Rh(111) (clean surface), ordered monolayer of the sulfonic acid C8H18O3S (R-SO3H → RSO3* + ½ H2, R = octyl), coverage 4.02 molecules nm⁻², 1 per surface cell
functional: rev-vdW-DF2
remark: this kind of calculation missed its lab check; such tilts were far too large
tilt of the tails from the surface normal: 44 degrees

monoclinic hafnium dioxide, substitutional technetium impurity at the hafnium site, charge +1, spin 1, about C1 symmetry, nucleus: O with 1 Tc at 2.13 Å, 3 Hf at 2.19 to 2.27 Å and 2 O at 2.42 to 2.44 Å, 2.13 Å from the atom with the most spin
functional: HSE06
isotropic ¹⁷O hyperfine coupling a: 2.08 MHz
axial ¹⁷O hyperfine coupling b (A∥ = a + 2b): 3.43 MHz
quadrupole coupling eQVzz/h of ¹⁷O: -4.33 MHz
field-gradient asymmetry η: 0.17
net spin on the atom (in its Voronoi cell): -0.004 electrons
net s spin on the atom (in its PAW sphere): -0.001 electrons

α-cristobalite SiO2(101) with 2.4 OSiMe3 and 2.4 OH per nm², etch step (*O)Si(CH3)3 + HF(g) + NH3(g) → *OH + NH3(g) + SiF(CH3)3(g) (HF breaking the last Si-O back bond, with NH3 as the proton's relay), 1.63 nm² cell
functional: ωB97M-V//r²SCAN+rVV10 with a CCSD(T) cluster correction
remark: not checked against measurements; a proton is already shared or passed in the adsorbed state
co-adsorption energy of both molecules before reaction (negative if bound): -1.28 eV

C1 Nb1 [Fm-3m], F at a vacancy trap on the C sublattice, F coordination: 6 Nb + 12 C
functional: RPBE on rescaled r²SCAN geometries
remark: not checked against measurements
binding energy of interstitial F to the vacancy (positive if they attract, without zero-point energy): 3.78 eV
binding energy of interstitial F to the vacancy (positive if they attract, with zero-point energy from r2SCAN): 3.79 eV

Ge3N4 [P63/m], β-Si3N4-type structure, in shear on (01-10) along [0001], other stresses relaxed
functional: r2SCAN
lowest phonon frequency (of the zone-centre optical modes, negative if imaginary, at 21% shear strain): 3.20 THz

amorphous indium gallium zinc oxide with an atomic ratio of In:Ga:Zn = 1:4:1, In atom (bonded to 4 O; 3.52 Å from the defect) at an O vacancy with one H 2.5 Å away (charge +1; as H on metal; the missing O was bonded to 3 Ga; the metals nearest to the vacant site are Ga at 1.8 Å, Ga at 2.2 Å, Ga at 2.3 Å, Zn at 2.8 Å and Ga at 3.1 Å)
functional: r2SCAN
remark: not checked against measurements; a learned potential made the glass; without the cell's charged background, about 0.2 eV higher per unit of positive charge; with the core hole its sign may differ
initial-state In 1s binding-energy shift (relative to its element's mean in the defect-free film): 0.29 eV
initial-state In 1s binding-energy shift (relative to the same atom without the defect): -0.12 eV

(110) surface of AlAs, otherwise clean, reaction SH* → S* + H* (decomposition of an adsorbed fragment; the group's H moves to a surface As atom that is three or more bonds from its site, and its S atom bonds to a surface Al atom that is two bonds from its site) at two bonded surface atoms (Al-SH and As-H), computational cell spanning 1.36 nm^2
functional: HSE06-D3(BJ)//r²SCAN+rVV10
remark: not checked against measurements
reaction energy (to the product, at the best site found): 0.55 eV

β-Si3N4(0001) with 6.0 NH2 and 6.0 NH per nm², band of the Mo-N stretch of N bonded to Mo and Si (mixed with the Si-N stretch of N bonded to Mo and Si; twist of NH2 bonded to two Si; one mode per cell) at the reacting site after the step N-H* + MoF6 → N-MoF5* + HF, 1.5 nm² cell
functional: PBEsol
remark: not checked against measurements; other bonds also changed, which the equation doesn't show; the product may have lower forms; rough, from few k-points
infrared intensity (per cell, summed over both in-plane directions): 54 km/mol